First-principles data

amorphous Ga-Zn oxide (Ga:Zn = 1:2), O atom (neighbours Ga at 1.90 Å (which has 4 O), Zn at 2.04 Å (4 O), Ga at 2.08 Å (5 O), Zn at 2.09 Å (3 O); 2.98 Å from the defect) at an O vacancy holding one H (charge 0; as H on metal; the missing O was bonded to 4 Zn; nearest metals Zn at 1.5 Å, Zn at 1.6 Å, Zn at 1.8 Å, Zn at 2.4 Å and Zn at 3.5 Å) by r2SCAN (remark: a learned potential made the glass; this form is never the stable one in HSE06) -> atomic s spin population ρ_s in the PAW sphere 0.006 electrons, atomic p spin population (PAW sphere) 0.046 electrons
amorphous gallium zinc oxide with an atomic Ga:Zn ratio of 1:5, H atom (neighbours Zn at 1.68 Å (which has 3 O), Zn at 1.70 Å (3 O); nearest O at 2.52 and 2.62 Å) at an O vacancy with one H 3.4 Å away (charge 0; as H on metal; the missing O was bonded to 1 Ga and 3 Zn; the metals nearest to the vacant site are Ga at 1.6 Å, Zn at 1.9 Å, Zn at 2.4 Å, Zn at 2.5 Å and Zn at 3.3 Å) by LAK on r2SCAN geometries (remark: a learned potential made the glass; the structure isn't a minimum in HSE06; this form is never the stable one in HSE06) -> atomic s spin population ρ_s in the PAW sphere 0.001 electrons
amorphous indium gallium zinc oxide with an atomic ratio of In:Ga:Zn = 2:1:3, In atom (neighbours O at 2.09, 2.20, 2.24, 2.27 and 2.31 Å; nearest metal Zn at 2.96 Å; 1.83 Å from the defect) at an O vacancy with one H 2.1 Å away (charge 0; as H on metal; the missing O was bonded to 2 In, 1 Ga and 1 Zn; the metals nearest to the vacant site are In at 1.7 Å, In at 1.8 Å, Ga at 2.5 Å, Zn at 2.6 Å and Zn at 3.2 Å) by r2SCAN (remark: a learned potential made the glass; this form is never the stable one in HSE06) -> atomic s spin population ρ_s in the PAW sphere 0.048 electrons, atomic p spin population (PAW sphere) 0.047 electrons, spin-up minus spin-down d occupation in the atom's PAW sphere 0.017 electrons
amorphous In-Zn oxide (In:Zn = 2:1), H atom (neighbours Zn at 1.72 Å (which has 3 O), In at 1.87 Å (3 O); nearest O at 2.65 and 2.77 Å) at an O vacancy with one H 3.3 Å away (charge 0; as H on metal; the missing O was bonded to 1 In and 2 Zn; the metals nearest to the vacant site are In at 2.0 Å, In at 2.0 Å, In at 2.6 Å, In at 2.7 Å and In at 3.8 Å) by HSE06 on r2SCAN geometries (remark: a learned potential made the glass; it may ionize in a larger cell; this form is never the stable one in HSE06) -> atomic s spin population ρ_s in the PAW sphere 0.029 electrons
a-Ga2O3, O atom (neighbours Ga at 1.85 Å (which has 2 O), Ga at 1.90 Å (5 O), Ga at 1.95 Å (6 O); 2.85 Å from the defect) at an O vacancy holding one H (charge 0; as H on metal; the missing O was bonded to 3 Ga; nearest metals Ga at 1.9 Å, Ga at 2.2 Å, Ga at 2.3 Å, Ga at 3.0 Å and Ga at 3.5 Å) by HSE06 on r2SCAN geometries (remark: a learned potential made the glass; this form is never the stable one in HSE06) -> atomic s spin population ρ_s in the PAW sphere 0.011 electrons, atomic p spin population (PAW sphere) 0.066 electrons
amorphous indium gallium zinc oxide with an atomic ratio of In:Ga:Zn = 5:1:6, In atom (neighbours O at 2.10, 2.15, 2.27, 2.29 and 2.38 Å; H at 2.02 Å; nearest metal In at 3.31 Å; 2.02 Å from the defect) at an O vacancy holding one H (charge 0; as H on metal; the missing O was bonded to 2 In and 2 Zn; nearest metals In at 1.6 Å, In at 2.1 Å, Zn at 2.3 Å, Zn at 3.1 Å and Zn at 3.5 Å) by LAK on r2SCAN geometries (remark: a learned potential made the glass; it may ionize in a larger cell; this form is never the stable one in HSE06) -> atomic s spin population ρ_s in the PAW sphere 0.001 electrons, atomic p spin population (PAW sphere) 0.003 electrons, spin-up minus spin-down d occupation in the atom's PAW sphere 0.002 electrons
low-density amorphous InGaZnO4 (5.53 g/cm³), Ga atom (neighbours O at 1.83, 1.84 and 1.86 Å; H at 1.66 Å; nearest metal In at 3.02 Å; 1.66 Å from the defect) at an O vacancy holding one H (charge 0; as H on metal; the missing O was bonded to 2 In, 1 Ga and 1 Zn; nearest metals Ga at 1.8 Å, In at 2.0 Å, In at 2.5 Å, Zn at 2.6 Å and In at 3.2 Å) by LAK on r2SCAN geometries (remark: a learned potential made the glass; this form is never the stable one in HSE06) -> atomic s spin population ρ_s in the PAW sphere 0.010 electrons, atomic p spin population (PAW sphere) 0.018 electrons, spin-up minus spin-down d occupation in the atom's PAW sphere 0.004 electrons
amorphous indium gallium zinc oxide with an atomic ratio of In:Ga:Zn = 2:3:1, In atom (neighbours O at 2.08, 2.09, 2.10 and 2.18 Å; nearest metal Ga at 2.96 Å; 1.67 Å from the defect) with the most spin in its sphere at an O vacancy with one H 4.0 Å away (charge 0; as H on metal; the missing O was bonded to 2 In and 2 Ga; the metals nearest to the vacant site are In at 1.7 Å, Zn at 1.8 Å, Ga at 2.2 Å, Ga at 3.2 Å and Ga at 3.6 Å) by HSE06 on r2SCAN geometries (remark: a learned potential made the glass; it may ionize in a larger cell; this form is never the stable one in HSE06) -> atomic s spin population ρ_s in the PAW sphere 0.066 electrons, atomic p spin population (PAW sphere) 0.061 electrons, spin-up minus spin-down d occupation in the atom's PAW sphere 0.020 electrons
amorphous gallium zinc oxide with an atomic Ga:Zn ratio of 5:1, Ga atom (neighbours O at 1.82, 1.83, 1.86 and 1.89 Å; nearest metal Ga at 2.90 Å; 4.24 Å from the defect) at an O vacancy with one H 2.5 Å away (charge 0; as H on metal; the missing O was bonded to 2 Ga and 1 Zn; the metals nearest to the vacant site are Ga at 1.7 Å, Ga at 1.8 Å, Zn at 2.4 Å, Ga at 2.9 Å and Ga at 3.1 Å) by HSE06 on r2SCAN geometries (remark: a learned potential made the glass; this form is never the stable one in HSE06) -> atomic s spin population ρ_s in the PAW sphere 0.001 electrons, atomic p spin population (PAW sphere) 0.002 electrons, spin-up minus spin-down d occupation in the atom's PAW sphere 0.001 electrons
amorphous indium zinc oxide with an atomic In:Zn ratio of 1:5, H atom (neighbours Zn at 1.69 Å (which has 3 O), Zn at 1.74 Å (3 O), Zn at 1.75 Å (3 O); nearest O at 2.36 and 2.52 Å) at an O vacancy with one H 3.3 Å away (charge 0; as H on metal; the missing O was bonded to 4 Zn; the metals nearest to the vacant site are In at 1.8 Å, Zn at 2.0 Å, Zn at 2.1 Å, In at 2.5 Å and Zn at 3.4 Å) by HSE06 on r2SCAN geometries (remark: a learned potential made the glass; it may ionize in a larger cell; this form is never the stable one in HSE06) -> atomic s spin population ρ_s in the PAW sphere 0.001 electrons
amorphous In-Ga-Zn oxide (In:Ga:Zn = 2:1:2), O atom (neighbours Ga at 1.86 Å (which has 4 O), Zn at 2.08 Å (4 O), In at 2.22 Å (4 O), In at 2.31 Å (6 O); 4.06 Å from the defect) at an O vacancy holding one H (charge 0; as H on metal; the missing O was bonded to 1 In and 3 Zn; nearest metals Zn at 1.8 Å, Zn at 2.3 Å, Zn at 2.3 Å, In at 3.1 Å and Zn at 3.6 Å) by HSE06 on r2SCAN geometries (remark: a learned potential made the glass; this form is never the stable one in HSE06) -> atomic s spin population ρ_s in the PAW sphere 0.005 electrons, atomic p spin population (PAW sphere) 0.051 electrons
amorphous In-Ga-Zn oxide (In:Ga:Zn = 3:1:1), In atom (neighbours O at 2.13, 2.14, 2.17 and 2.38 Å; nearest metal Zn at 3.06 Å; 2.32 Å from the defect) with the most spin in its sphere at an O vacancy holding one H (charge 0; as H on metal; the missing O was bonded to 2 In and 2 Zn; nearest metals Zn at 1.9 Å, In at 2.3 Å, In at 2.3 Å, Zn at 2.5 Å and Zn at 3.1 Å) by HSE06 on r2SCAN geometries (remark: a learned potential made the glass; it may ionize in a larger cell; this form is never the stable one in HSE06) -> atomic s spin population ρ_s in the PAW sphere 0.174 electrons, atomic p spin population (PAW sphere) 0.076 electrons, spin-up minus spin-down d occupation in the atom's PAW sphere 0.005 electrons